rev-vdW-DF2 gives the reaction CH2OH* → CH2* + OH* on Si-terminated tetragonal WSi2(112) a C-O bond length in the transition state (breaking bond) of 1.85 angstrom, a magnitude of the imaginary frequency at the transition state in the rigid-slab approximation of 478 cm^-1, a net Bader charge of the adsorbate at the transition state of -1.01 e and a ΔZPE‡ (forward) of -0.06 eV.
rev-vdW-DF2 gives Al(N(CH3)2)2(EtCp) adsorbed on Al/Co-terminated CoAl(110) a d(Al–C) in the adsorbate of 2.14 angstrom, a longest Al–N bond in the adsorbed species of 1.93 angstrom and a longest C–N bond in the adsorbed species of 1.48 angstrom.
r2SCAN+rVV10 gives the removal of one surface atom as NH3(g) on AlN(10-10), with one OH on each top Al and one H on each top N, after adsorbing 4.3 HF per nm² (0.93 nm² cell) (remark: not checked against measurements; a rebuilt layer, which a real surface needn't reach; an upper bound; the starting surface has a lower form) a ΔE_removal at the most favorable site found, with any ligands drawn from the surface of 0.59 eV.
r2SCAN-D4//PBE0-D3(BJ) gives the gas-phase reaction HfCl4(AsH3) → HfCl4 + AsH3 (remark: not checked against measurements) a bond dissociation energy at 298 K (as an enthalpy) of 24.5 kJ/mol.
DD-PBE0 gives the O-site F dopant in amorphous InGaZnO (In/Ga/Zn = 1/1/2) (at an O site originally bonded to Ga at 1.90 Å, Zn at 2.08 Å, In at 2.09 Å, Zn at 2.25 Å, Fermi level at the conduction band minimum, against ½F2 and ½O2) (remark: a learned potential made the glass; not checked against measurements; one site in one model; includes a lasting rearrangement of the glass) a ΔEf (charge +1) of -0.10 eV.
r2SCAN+rVV10 gives bis(ethylcyclopentadienyl)ruthenium adsorbed on a full inhibitor layer of trimethoxy(propyl)silane (bound by Si(nPr)(OMe)3 + H* → SiC5H13O2* + CH4O; 1.6 per nm²) on OH-terminated amorphous Ta₂O₅ (4.7 OH nm⁻²) (1.27 nm² cell) (remark: one patch of a glass that a learned potential made; the slab has a lower form) a shortest C–H distance between the molecule and the surface (C in the molecule, H in the surface) of 2.45 angstrom, a vertical distance of the precursor's Ru above the undisturbed layer's highest heavy atom of -0.3 angstrom and a net QTAIM (Bader) charge of the adsorbed species of 0.02 e.
r2SCAN meta-GGA gives a defect pair of a substitutional C impurity and a substitutional P impurity in α-Ge (at the measured lattice, charge -1, atom: Ge with 1 C at 1.94 Å and 3 Ge at 2.45 to 2.51 Å, 1.9 Å from the defect) a ground-state Bader charge of Ge of 0.46 e and a Δq_Bader(Ge) relative to the pristine bulk of 0.46 e.
DFT-LDA predicts that (Mg, Hf) co-doped layered hexagonal AlN with 12.5% Mg and 12.5% Hf on the cation sites, layers held flat (stress-free, one quasi-random Al36Mg6Hf6N48 cell) (remark: not checked against measurements) has a unit-cell edge length a of 3.363 angstrom and a lattice parameter c of 4.209 angstrom.